Calculated properties

formula	space group	system	functional	remark	result
MoF4 adsorbed on the Si-terminated (10-11) surface of hexagonal MoSi2	-	-	detailed balance with unit sticking on RPBE//rev-vdW-DF2	the same calculation in rev-vdW-DF2 missed its lab check on binding energies; the surface itself rearranges	log₁₀ of the desorption rate coefficient in s⁻¹ at 200 °C 8.0; log₁₀ of the desorption rate coefficient in s⁻¹ at 300 °C 10.0; log₁₀ of the desorption rate coefficient in s⁻¹ at 400 °C 11.4
InGaZnO4 quenched into the amorphous state at 270 K ps⁻¹	-	In atom (with a share of the trapped electrons; neighbours O at 2.10, 2.24, 2.26 and 2.38 Å; nearest metal In at 2.95 Å; 2.73 Å from the defect) at an O vacancy holding one H (charge -1; as H on metal; the missing O was bonded to 2 In and 1 Ga; nearest metals Ga at 1.6 Å, In at 2.1 Å, In at 2.7 Å, Ga at 3.5 Å and Ga at 3.6 Å)	r2SCAN	not checked against measurements; a learned potential made the glass; it may ionize in a larger cell; metals trap two of the electrons, and in HSE06 such forms are almost never as stable as charge +1; without the cell's charged background, about 0.2 eV higher per unit of positive charge; with the core hole its sign may differ	In 1s XPS binding energy shift (initial-state approximation) referenced to the mean of all In sites in the defect-free film 0.21 eV; initial-state ΔBE(In 1s) vs. the same atom without the defect -0.12 eV
decomposition of surface-bound RuH(PF3) to Ru(PF3)* and H* on Ru/Si-terminated CsCl-type RuSi (110)	-	-	rev-vdW-DF2	this method missed its lab check	activation energy from the adsorbed reactant 0.61 eV
β-Si3N4(0001) with mixed OH/NH termination (6.0 and 6.0 groups per nm², respectively)	-	reaction O-H* + Ru(tmm)(CO)3 → O-Ru(CO)3(tmm·H)* (Ru(tmm)(CO)3 = tricarbonyl(trimethylenemethane)ruthenium) at a full inhibitor layer of (dimethylamino)trimethylsilane (bound by SiMe3(NMe2) + H* → SiC3H9* + C2H7N; 2.0 per nm²), less one molecule per cell,, surface cell area 1.50 nm²	HSE06-D3(BJ)//r2SCAN+rVV10	not checked against measurements; the slab has a lower form	apparent barrier (transition state vs. separated reactants) 0.73 eV; activation barrier from the adsorbed state 1.46 eV; ΔE_TS = E_TS(with inhibitor) − E_TS(without inhibitor), best site on each surface -0.09 eV; reaction energy to the adsorbed products, relative to the separated reactants -0.55 eV
gas-phase reaction PH2(CF3) → PH + CHF3	-	-	PBE0-D3(BJ)//ωB97M-V	not checked against measurements; the products need a change of spin	single-step enthalpy barrier at 298 K 298.3 kJ mol⁻¹
interstitial O in amorphous In-Ga-Zn oxide (In:Ga:Zn = 1:3:6)	-	at a site where it rests at charge 0 as a peroxide ion, with O bonded to Ga at 1.92 Å, Zn at 2.13 Å, Zn at 2.19 Å, and O bonded to Zn at 2.08 Å, Ga at 2.08 Å	HSE06 (relaxed in HSE06)	a learned potential made the glass; not checked against measurements, and a related check on crystals missed; one site in one model; includes a lasting rearrangement of the glass; a lower form of another sort isn't counted	double acceptor level (−/2−) below E_c 1.82 eV; double acceptor level (−/2−) above E_v 0.80 eV
beta-Ga2O3	C2/m, #12	S_O-Be_Ga complex, charge +3, at a 6-fold site of Ga and a 4-fold site of O, C1 but nearly Cs symmetry, atom: the defect's S, with 2 O, 1 Be and 1 Ga as neighbours	r2SCAN	the structure may be metastable in r2SCAN	ω_E (stiffest axis, all other atoms clamped) 585 cm^-1; Einstein-oscillator wavenumber ν̃_E for one atom vibrating along its second-stiffest axis in an otherwise rigid lattice 554 cm^-1; Einstein wavenumber along the softest principal axis (all other atoms fixed) 372 cm^-1
NiP	Pbca, #61	geometry optimized at the r²SCAN level, axis convention a < c < b	r2SCAN + Boltzmann transport with a constant relaxation time	this method missed its lab check on Hall coefficients for a constant mean free path; the mean Hall coefficient's sign depends on the scattering that is assumed	low-field Hall coefficient R_0 for H ∥ a at T = 295 K 5.88 ×10⁻¹⁰ m³/C; initial slope dρ_H/dB of the ordinary Hall resistivity for B ∥ b at 295 K (negative if electron-like) 0.230 ×10⁻¹⁰ m³/C; low-field ordinary Hall coefficient R_H at 295 K for B ∥ c -11.3 ×10⁻¹⁰ m³/C; ordinary R_H at 295 K (low-field limit, directional average, negative if electron-like) -1.72 ×10⁻¹⁰ m³/C
amorphous In-Ga-Zn oxide (In:Ga:Zn = 3:1:2)	-	Zn atom (neighbours O at 1.88, 1.97 and 2.04 Å; nearest metal Zn at 2.82 Å; 2.09 Å from the defect) at an O vacancy (charge +1; the missing O was bonded to 1 In, 1 Ga and 2 Zn; nearest metals Zn at 2.1 Å, Zn at 2.1 Å, In at 2.5 Å, Ga at 2.9 Å and Ga at 3.2 Å)	HSE06 on r2SCAN geometries	not checked against measurements; a learned potential made the glass; it may ionize in a larger cell; the isotropic part lacks core polarization; this form is never the stable one in HSE06	A_iso(⁶⁷Zn) 178 MHz; smallest-magnitude principal value of the ⁶⁷Zn hyperfine tensor 170 MHz; ⁶⁷Zn HFC tensor principal value of intermediate magnitude 171 MHz; largest-magnitude principal component of the zinc-67 hyperfine interaction 192 MHz
cleavage of the Si–O bond in Si(CH3)2F-OSiH3, a molecular model of low-k organosilicate glass, by the OH⁻ ion in water	-	associative attack at 1 molar etchant, with 3 more water molecules included explicitly	ωB97M-V/C-PCM//B3LYP-D4	this method missed its lab check	Gibbs free energy barrier at 25 °C (largest rise from the reactants or any preceding minimum) 48.0 kJ mol⁻¹; log10(k_Eyring/s⁻¹) per bond at 25 °C with 1 mol/L etchant 4.4
P at the Σ3 (112)[1-10] coherent twin boundary in bcc Mo	-	on Mo sites, solute coverage 2.74 atoms/nm²	LAK + Landauer transport	the same calculation in r2SCAN missed its lab check on pure metals' clean boundaries; may not be converged	ΔRA relative to the clean boundary 0.321 fΩ m²; specific resistance 0.997 fΩ m²; average probability of electron reflection 53.5 %; ballistic Landauer conductance per unit area 0.5364 ×10¹⁵ S/m²
Si2N2O	Cmc2_1, #36	C_N-C_N complex, charge +2, C1 symmetry, local vibrational mode: the highest of 2, shared by the defect's C and C	RPBE at r2SCAN's lattice	its lab check passed, but had no case like this; the structure may be metastable in r2SCAN; may lie within the host's longitudinal optical band	ν_harm 1261 cm^-1
Ru	P6_3/mmc, #194	free-standing [10-10] NW (diameter 0.61 nm), 10 atoms in one repeat length	r2SCAN	not checked against measurements; magnetic here, unlike the bulk, perhaps spuriously	per-atom excess energy E_exc vs. bulk (0 K) 1.866 eV atom⁻¹; excess energy normalized by the nominal surface area at 0 K 3.34 J/m^2
YAl3N4	Cm, #8	Co_Al, atomically ordered alloy, substitution at the 2a Wyckoff site, 4 neighbouring N atoms, average site–N distance 1.96 Å	HSE06	this method missed its lab check on levels	full width at half maximum of the emission band at 300 K for electron capture at charge 0 0.56 eV
wurtzite GaN	P63mc	Ca on Ga's site next to a vacancy of N, net spin 0 μB at charge +2 and 1 μB at charge +1	HISS + one-dimensional multiphonon theory with HSE06 coupling	such values missed their lab check badly, and real capture can be far faster	direct multiphonon hole capture cross-section at 300 K, charge state +1 1.1e-17 cm²
defect-free In-O bonding site near the interface of an a-SiO2 film on a-InGaZnO4 (model 2)	-	0.2 Å into the amorphous SiO2 from interface 2, total charge 0, reaction: In-O + H2O → In-OH + H-O	r2SCAN	one path at one site in one model; the bonds that change differ from those named; not checked against measurements	back-reaction barrier, E_b,rev 0.53 eV
tetragonal BaNi2As2	-	after r2SCAN structural relaxation	LAK	-	Sharvin conductance per unit area through the (001) plane 0.305 ×10¹⁵ S/m²; Sharvin conductance per unit area through the (100) plane 0.748 ×10¹⁵ S/m²; Sharvin conductance per unit area through the (110) plane 0.741 ×10¹⁵ S/m²; Sharvin conductance per unit area through the (101) plane 0.725 ×10¹⁵ S/m²; Sharvin conductance per unit area through the (111) plane 0.728 ×10¹⁵ S/m²
Cu at the coincidence interface of Ru(0001) with Ti(0001)	-	one solute atom per 1.01 nm², matched at 16:13 surface cells, rotated by 13.9°, Ti strained by 2.2% and 2.2%	r2SCAN	not checked against measurements; an idealized interface, with no sites tried inside the Ti; the conductor would break within itself first	FS segregation energy on the Ti side of the fracture (reference: substitutional solute in bulk Ru, negative = bound) -0.58 eV
interstitial O at the metastable form of the coincidence interface of C54 TiSi2(001) with N-terminated wurtzite AlN(000-1)	-	most stable site, one solute atom per 0.79 nm², matched at 4:9 surface cells, rotated by 0.1°, AlN strained by 2.5% and 1.9%, with a the shortest axis and c the longest	r2SCAN	an idealized interface, with no sites tried inside the AlN; the clean interface may be only metastable	minimum O-Si distance from the solute 1.75 angstrom; minimum O-Ti distance from the solute 2.05 angstrom; Bader charge on the O solute atom -1.51 e; V_Voronoi of the O solute 11.4 Å3
a single Co adatom on bare β-Mo2N(001)	-	-	RPBE	the same calculation in r2SCAN+rVV10 missed its lab check on metal adatoms	E_b of the adatom relative to the free atom (negative = bound) -3.185 eV
gas-phase dissociation MoMeCl5 → MoCl5 + CH3	-	-	B2GP-PLYP-D3(BJ)//ωB97X-D3(BJ)	not checked against measurements	energy required to break the bond at T = 0 K 0.61 eV
AlN with 33.3% cation-site Lu doping in the layered-hexagonal (h-BN-type) phase, layers held planar	-	+1% biaxial strain relative to the wurtzite phase's (0001) plane, one Al32Lu16N48 SQS cell	PBEsol	not checked against measurements	a-axis lattice parameter 3.350 angstrom; cell length c 4.606 angstrom
O + P system (two neutral atoms in free space)	-	lowest-energy electronic solution found, vs. two non-interacting atoms	scalar-relativistic MP2	not checked against measurements	pair interaction energy at an interatomic distance of 0.1 Å 9044.5 eV; pair interaction energy at an interatomic distance of 0.125 Å 6354.8 eV; pair interaction energy at an interatomic distance of 0.15 Å 4703.7 eV; pair interaction energy at an interatomic distance of 0.2 Å 2834.6 eV; pair interaction energy at an interatomic distance of 0.25 Å 1817.6 eV; pair interaction energy at an interatomic distance of 0.3 Å 1206.5 eV
HfSi	Pnma	off-center N on Si's site	r2SCAN	-	Ω_rel (supercell size: 192 sites) -2.3 Å3; shortest defect–Hf distance 2.03 angstrom; N defect-atom offset from the site center, Δr 0.86 angstrom; Bader charge on the N point-defect atom -1.74 e
gas-phase reaction In(dmap) → In + dmap	-	dmap: 1-dimethylamino-2-propoxo	ωB97M-V//PBE0-D3(BJ)	not checked against measurements; spin-orbit coupling is treated only roughly	bond dissociation enthalpy, ΔH_298 369.9 kJ mol⁻¹; G(products) − G(reactants) at 298 K and 1 bar 329 kJ mol⁻¹; G(products) − G(reactants) at 500 K and 1 bar 301 kJ mol⁻¹; G(products) − G(reactants) at 700 K and 1 bar 272 kJ mol⁻¹
the reaction CH2CCH* → CH2C* + CH* on RhAl(110)	-	-	non-spin-polarized r2SCAN+rVV10//rev-vdW-DF2 in VASP	the same calculation in rev-vdW-DF2 missed its lab check; these minima needn't be the lowest	forward barrier height from the neighboring reactant-side minimum to the saddle point 1.130 eV; reverse activation energy relative to the adjacent product-side local minimum 0.333 eV
OH-terminated amorphous HfO2 (6.7 OH nm⁻²)	-	reaction O-H* + Ru(cymene)(chd) → O-Ru(chd)(cymene·H)* (Ru(cymene)(chd) = (1,3-cyclohexadiene)(p-cymene)ruthenium), surface cell area 1.19 nm²	ωB97M-V//r2SCAN+rVV10	not checked against measurements; one patch of a glass that a learned potential made	reaction energy to the adsorbed products, relative to the separated reactants -0.17 eV
loss of Cl⁻ from SbCl3(NH3) on gas-phase electron attachment to leave neutral SbCl2(NH3)	-	-	CCSD(T)//ωB97X-D3(BJ)	not checked against measurements	thermochemical onset at 0 K -0.08 eV
bilayer of WSSe (S-W-Se from the bottom) on MoSSe (Se-Mo-S from the bottom) in AbA AcA stacking	-	stacking listed bottom to top, anions in uppercase, layers strained to a common in-plane lattice constant	LDA	not checked against measurements	energy relative to AbA BaB stacking 68.10 meV per unit cell; van der Waals gap (distance between facing atomic planes) 3.595 angstrom; change in electrostatic potential from the bottom vacuum to the top vacuum -1.9 mV
[Cu(OH)3(H2O)]⁻(aq)	-	square planar, doublet	ωB97M-V/SMD//B3LYP-D4 with no outer waters	-	Cu charge in Knizia's intrinsic atomic orbital scheme 1.37 e; intrinsic atomic orbital (IAO) charge of the aqua ligand 0.07 e; mean partial charge per coordinated hydroxide in the intrinsic atomic orbital basis -0.81 e; net atomic charge of the most positive H from IAO population analysis 0.428 e; Cu atomic spin density 0.69
TiSi2	Fddd	free-standing 1.07 nm thick (001) film, with a the shortest axis and c the longest, 5 atomic layers	PBEsol on rescaled r2SCAN geometries	functionals differ widely on its moments	maximum magnetic moment per atomic site 0.00 μ_B
amorphous In-Ga-Zn-O (In:Ga:Zn = 2:2:1)	-	O atom (bonded to 2 In and 1 Ga; 3.72 Å from the defect) at interstitial H (charge -1; as a hydroxyl; nearest metals In at 2.6 Å, In at 2.6 Å, In at 2.7 Å, Ga at 2.8 Å and In at 2.8 Å)	LAK on r2SCAN geometries	such values missed their lab check; a learned potential made the glass; it may ionize in a larger cell; metals trap two of the electrons, and in HSE06 such forms are almost never as stable as charge +1	¹⁷O quadrupole coupling constant (C_Q) 4.03 MHz